NbFeNi [Pma2] / r²SCAN / mean density of states in a window of roughly ±0.4 eV centred on EF: 1.120 states/eV per atom / spin polarization ratio near the Fermi energy: 4.79 % / largest on-site spin moment: 2.697 Bohr magnetons
monoclinic Zr2HfTaC2N2 [#12] / HSE / mean density of states in a window of roughly ±0.4 eV centred on EF: 0.243 states/eV per atom
LuCu2O4 [I41/a], +2% uniaxial strain along [001] / r²SCAN / mean density of states in a window of roughly ±0.4 eV centred on EF: 0.251 states/eV per atom / spin polarization ratio near the Fermi energy: 87.74 % / largest on-site spin moment: 0.318 Bohr magnetons / E_strain: 4.138 meV atom⁻¹ / σ (uniaxial, tension positive): 6.594 GPa
rhombohedral Au3Ga [#146] / GGA-PBEsol / mean density of states in a window of roughly ±0.4 eV centred on EF: 0.237 states/eV per atom / total-energy difference E − E_Immm: 22.31 meV atom⁻¹
monoclinic NbMoAs4 [#10] / DFT-LDA / mean density of states in a window of roughly ±0.4 eV centred on EF: 0.374 states/eV per atom
trigonal NbPt3S3Se5 [#156], uniaxial strain ∥ [0001]: +1.5% / HSE06+D3(BJ) / mean density of states in a window of roughly ±0.4 eV centred on EF: 0.230 states/eV per atom
monoclinic Y4Sb3Bi [#13] / DFT-LDA / mean density of states in a window of roughly ±0.4 eV centred on EF: 0.153 states/eV per atom
monoclinic HfZr2MoTe8 [#12] / r2SCAN+rVV10 / mean density of states in a window of roughly ±0.4 eV centred on EF: 0.493 states/eV per atom
monoclinic Pb5Se5Te [#12] / MS-PBEl / mean density of states in a window of roughly ±0.4 eV centred on EF: 0.560 states/eV per atom
orthorhombic Mn5Al6 [#71] / HSE12s (remark: doubtful: it relaxed to a cell whose proportions differ from the given one's by over 8%) / mean density of states in a window of roughly ±0.4 eV centred on EF: 0.309 states/eV per atom / spin polarization ratio near the Fermi energy: -31.42 % / largest on-site spin moment: 4.235 Bohr magnetons
trigonal ordered PtS0.75Se0.25Te [#156] / rev-vdW-DF2 (remark: doubtful) / mean density of states in a window of roughly ±0.4 eV centred on EF: 0.577 states/eV per atom
InGaAl4Sb2As4 [C2/m] / HSE / mean density of states in a window of roughly ±0.4 eV centred on EF: 0.336 states/eV per atom